DFT results

ZnO(11$\bar{2}$0) with an In(101) overlayer by r2SCAN+rVV10 => interfacial separation 2.12 Å
β-gallia-type Al$_{2}$O$_{3}$(100) with an Al(111) overlayer by r2SCAN+rVV10 => interfacial separation 2.84 Å
Pd(111) on ZrO2(101) (tetragonal zirconia structure) by r2SCAN+rVV10 => interfacial separation 2.00 Å
corundum-type Al$_{2}$O$_{3}$(0001) with an Ir(001) overlayer by r2SCAN+rVV10 => interfacial separation 1.96 Å
SrHfO$_{3}$(001) with a Sr(111) overlayer by r2SCAN+rVV10 => interfacial separation 1.55 Å
Ni(001) on VN(001) (rock salt structure) by r2SCAN+rVV10 => interfacial separation 1.98 Å
Sc$_{2}$Si$_{2}$O$_{7}$(110) with an Au(001) overlayer by r2SCAN+rVV10 => interfacial separation 2.34 Å
Pb(111) on CaZrO3(001) (orthorhombic perovskite structure) by r2SCAN+rVV10 => interfacial separation 2.48 Å
SnO2-terminated BaSnO$_{3}$(001) with an Ir(001) overlayer by r2SCAN+rVV10 => interfacial separation 2.08 Å
PbF$_{2}$(111) with a CuAu(101) overlayer by r2SCAN+rVV10 => interfacial separation 1.98 Å
Ti-terminated CaTiO$_{3}$(010) with an Au(111) overlayer by r2SCAN+rVV10 => interfacial separation 2.32 Å
corundum-type Al$_{2}$O$_{3}$(11$\bar{2}$0) with an Au(111) overlayer by r2SCAN+rVV10 => interfacial separation 2.29 Å
SrF$_{2}$(110) with a Pt(111) overlayer by r2SCAN+rVV10 => interfacial separation 2.54 Å
Au(111) on Nb2O5(100) (B-type pentoxide structure) by r2SCAN+rVV10 => interfacial separation 2.50 Å
ZrSiO$_{4}$(101) with a Rh(111) overlayer by r2SCAN+rVV10 => interfacial separation 2.22 Å
LiYF$_{4}$(101) with an In(101) overlayer by r2SCAN+rVV10 => interfacial separation 2.52 Å
NaTaO$_{3}$(001) with a Nb(110) overlayer by r2SCAN+rVV10 => interfacial separation 1.30 Å
LaScO$_{3}$(100) with a Cr(110) overlayer by r2SCAN+rVV10 => interfacial separation 1.41 Å
Cu(111) on AlF3(10−10) (rhombohedral trifluoride structure) by r2SCAN+rVV10 => interfacial separation 2.52 Å
MgWO$_{4}$(010) with a Bi(0001) overlayer by r2SCAN+rVV10 => interfacial separation 2.86 Å
rutile-type GeO$_{2}$(101) with a Fe(110) overlayer by r2SCAN+rVV10 => interfacial separation 1.39 Å
Li$_{2}$O(110) with a Zr(0001) overlayer by r2SCAN+rVV10 => interfacial separation 2.29 Å
Sr-terminated SrHfO$_{3}$(010) with a Rh(111) overlayer by r2SCAN+rVV10 => interfacial separation 2.31 Å
Nb$_{2}$O$_{5}$(100) with a Pd(001) overlayer by r2SCAN+rVV10 => interfacial separation 1.75 Å